amorphous TiO₂ with 4.1 OH/nm², HfCl4 adsorbed on a full inhibitor layer of bis(dimethylamino)dimethylsilane (bound by SiMe2(NMe2)2 + H* → SiC4H12N* + C2H7N; 2.0 per nm²), supercell area of 1.46 nm² by transition-state theory on HSE06-D3(BJ)//r2SCAN+rVV10 (remark: not checked against measurements; one patch of a glass that a learned potential made; with estimated vibrations) → Arrhenius parameter Ea of molecular desorption at 250 °C 1.45 eV, common logarithm of k_des in s⁻¹ for the molecularly adsorbed species leaving intact at 150 °C 0.5, common logarithm of k_des in s⁻¹ for the molecularly adsorbed species leaving intact at 250 °C 3.8, common logarithm of k_des in s⁻¹ for the molecularly adsorbed species leaving intact at 350 °C 6.1
Al(CH₃)₃* + ScCl₃* → Al(CH₃)₃Cl* + ScCl₂* on Al₃Sc(111) (Al/Sc termination) by harmonic transition-state theory on r2SCAN+rVV10//rev-vdW-DF2 (remark: the same calculation in rev-vdW-DF2 missed its lab check on barriers; only an estimate, as no saddle converged) → log10 k_fwd (s⁻¹ per site, unit coverages) at 200 °C 0.5, log10 k_fwd (s⁻¹ per site, unit coverages) at 300 °C 2.4, log10 k_fwd (s⁻¹ per site, unit coverages) at 400 °C 3.8
unsupported 8-cation-layer HfO₂ (110) slab cleaved from the monoclinic P21/c phase, after adsorption of 2 H₂O per 38 Å² on each of the two surfaces by r2SCAN+rVV10 (remark: this method missed its lab check) → surface energy γ (mean of both faces, relative to the crystal and free H2O at 0 K) 0.31 J m-2, E_ads per H₂O on the clean slab (negative if exothermic) -1.880 eV
Si in Fd-3m, slip by 1/6[11-2] on (111), in the glide set, beside an intrinsic fault, as in twinning by DFT-r2SCAN → magnitude of the slip vector 2.223 angstrom
the aqueous equilibrium [In(H2PO4)(H2O)5]²⁺ ⇌ [In(HPO4)(H2O)5]⁺ + H⁺, ligand, in any protonation state: phosphate by LC-ωPBE-D3(BJ)/SMD//B3LYP-D4 with no outer waters and a literature proton hydration energy (remark: the same calculation in ωB97M-V/SMD missed its lab check; the method's mean absolute error on like measurements is 4.1 log units) → −log₁₀ Ka (T = 25 °C) 1.5
EtI adsorbed on Si0.5Ge0.5(100)-(2×1), with one H on each dimer atom, non-dissociative adsorption, θ = 0.82 nm⁻² by r2SCAN+rVV10 (remark: one random arrangement of the alloy) → smallest interatomic distance between non-bonded adsorbate I and surface H atoms 3.20 angstrom, largest change in I–C bond distance upon adsorption 0.005 angstrom, largest change in C–H bond distance upon adsorption 0.002 angstrom, largest C-C bond length change, adsorbed minus free molecule 0.000 angstrom
gaseous SiF2Cl2⁺, doublet, cation of: dichlorodifluorosilane by ωB97X-D3(BJ) → centre-to-ligand Si–F distance 1.542 angstrom, centre-to-ligand Si–Cl distance 2.052 angstrom, chlorine–silicon–chlorine angle 82 deg, Cl–Si–F interatomic angle 114 deg, fluorine–silicon–fluorine angle 115 deg
Zn–O cleavage by H₂SO₄(aq) in Zn(OH)(H₂O)₂–OZn(OH)(H₂O)₂ (In, Ga, Zn or Sn oxide model cluster, e.g. for IGZO or ITO), 3 additional H2O treated explicitly, pre-associated etchant at 1 mol dm⁻³, initial addition of the new group to the metal as an alternative to the lowest route found by LC-ωPBE-D3(BJ)/SMD//B3LYP-D4 (remark: this method missed its lab check; the metal has fewer neighbors than in many solids, so may react far more easily than its film; the metal may hold too few waters; ωB97M-V's barriers on metals are below measured ones; forms with a further bridge, which can be much lower, were left out) → free energy of activation ΔG_act (25 °C, max. rise from reactants or any prior minimum) 47.1 kJ/mol
C-H bond scission in adsorbed CH to give C* + H* on Al/Ir-terminated IrAl(110) by rev-vdW-DF2 (remark: not checked against measurements) → ΔE_rxn (species adsorbed separately) 0.35 eV
gas-phase dissociative ionization e⁻ + Te(SiMe3)Cl → Te(SiMe3)⁺ + Cl + 2 e⁻ by B2GP-PLYP-D3(BJ)//ωB97X-D3(BJ) (remark: not checked against measurements) → thermodynamic threshold energy at 0 K 10.42 eV
the gas-phase dissociative ionization e⁻ + GaMe(NH2) → GaMe + NH2⁺ + 2 e⁻ by ωB97M-V//ωB97X-D3(BJ) (remark: not checked against measurements) → thermodynamic threshold energy at 0 K 13.16 eV
cubic RuAl (ruthenium aluminide) in Pm3̄m, freestanding 1.04-nm-thick (100)-oriented thin film, 7-atomic-layer slab, Al termination on both surfaces, ordered H overlayer adsorbed on the upper one at a coverage of 5.6 atoms/nm² by DFT-r2SCAN → relaxed d_1,2 (top layer = 1) 1.385 angstrom, relaxed d_2,3 (top layer = 1) 1.516 angstrom, relaxed d_3,4 (top layer = 1) 1.493 angstrom
glassy InGaZnO₄, Zn atom (bonded to 5 O; to 4 O without the defect; 2.58 Å from the defect) at interstitial H (charge -1; as a hydroxyl; nearest metals Ga at 2.4 Å, Ga at 2.4 Å, Zn at 2.6 Å, Zn at 3.1 Å and Zn at 3.1 Å) by DFT-r2SCAN (remark: not checked against measurements; a learned potential made the glass; metals trap two of the electrons, and in HSE06 such forms are almost never as stable as charge +1; includes a lasting rearrangement of the glass; without the cell's charged background, about 0.2 eV higher per unit of positive charge; with the core hole its sign may differ) → Zn 1s binding energy shift without final-state effects, relative to the Zn average in the defect-free film -0.48 eV, Zn 1s binding energy shift in the initial-state approximation, relative to the same atom without the defect -0.53 eV
interstitial O in amorphous In-Ga-O with an In/Ga atomic ratio of 1/2, site-averaged value by DD-PBE0 (remark: a learned potential made the glass; not checked against measurements, and a related check on crystals missed) → (0/-2) charge transition level below the CBM 1.69 eV, (0/-2) charge transition level above the VBM 2.25 eV
gas-phase reaction WOI → WI + O by CCSD(T)//PBE0-D3(BJ) (remark: not checked against measurements) → enthalpy of reaction at 298 K 725.0 kJ/mol
vacancy-compensated Er-doped Pca2₁ Hf₀.₅Zr₀.₅O₂, Er on 12.5% of cation sites and vacancies on 3.12% of O sites, fully relaxed Hf₁₄Zr₁₄Er₄O₆₂ supercell, one special quasi-random structure by DFT-HSE06 (remark: not checked against measurements) → direction-averaged optical permittivity 4.41
Al adatom on Al/Ni-terminated D513 Ni2Al3(01-11), unreconstructed surface, lowest-energy termination by DFT-r2SCAN (remark: this method missed its lab check on pure metals' adatoms; this ideal face wouldn't be stable in equilibrium) → migration energy barrier in the [100] direction 0.49 eV, effective diffusion barrier along [100], formation energy plus migration barrier, stoichiometric crystal at 300 °C 0.77 eV, migration energy barrier transverse to [100] 0.70 eV, Q⊥ (E_f + Em) for diffusion perpendicular to [100], stoichiometric crystal at 300 °C 0.97 eV
CH₃C(O)O* + O* → CH₂C(O)O* + OH* on Rh(111) by rev-vdW-DF2 (remark: this method missed its lab check) → E_act vs. separately adsorbed reactants 1.79 eV
reaction SeH(SH)(g) + e⁻ → Se(SH)⁺(g) + H(g) + 2e⁻ by PBE0-D3(BJ)//ωB97X-D3(BJ) (remark: not checked against measurements; a ground state's spin is unsure) → thermodynamic threshold energy at 0 K 11.80 eV
Ru(0001) at a terrace loading of 1.0 F/nm², etch step *RuOF2 + *F → RuOF3(g) (the Ru is an adatom, and takes F from the terrace), cell area 1.01 nm² by rev-vdW-DF2//r2SCAN+rVV10 (remark: not checked against measurements; the open-shell product is less sure) → overall reaction energy to the desorbed products 4.74 eV, desorption energy (E_des) of the gas-phase product 4.22 eV, product desorption energy from the most stable adsorption geometry found 4.49 eV
gas-phase reaction Co(iPr-amd)2 → Co(CH3CH(CH3)NC(CH3)NCHCH3)(iPr-amd) + CH3, iPr-amd: N,N'-diisopropylacetamidinate by rev-vdW-DF2//PBE0-D3(BJ) (remark: not checked against measurements; a ground state's spin is unsure) → enthalpy of reaction at 298 K 233.7 kJ/mol
a shorted capacitor of polar (Pca21) Hf0.5Zr0.5O2 (001) between Ti-ended TiN(111) electrodes, 8 cation planes thick, ordered alloy, rock-salt TiN strained to fit the film, abrupt single-domain model, polarization counted from cubic fluorite, with 1/2 O removed for each outermost cation at its top interface, polarized toward the top interface by spin-polarized r2SCAN+rVV10 on geometries relaxed without spin (remark: not checked against measurements; the film became distorted at an interface; the reference film became distorted at an interface; includes any change in the interface's reconstruction) → ΔE vs. stoichiometric interface (ref. O₂, 0 K, no correction) 5.69 eV per O removed
gaseous SiCl3CH2 by ωB97M-V//ωB97X-D3(BJ) (remark: not checked against measurements) → EA (adiabatic) 2.19 eV
dissociative electron attachment to gas-phase GeOI₂ yielding O⁻ and GeI₂ by CCSD(T)//ωB97X-D3(BJ) (remark: not checked against measurements) → thermodynamic threshold energy at 0 K 2.28 eV